Computed values

Sn2KBr5 (I4/mcm) | r2SCAN+rVV10 (on a learned potential's structures, which DFT didn't relax again where its forces were small, with any size correction from that potential's own relaxations) | activation energy for bromine migration by the vacancy mechanism along the most favourable path 0.324 eV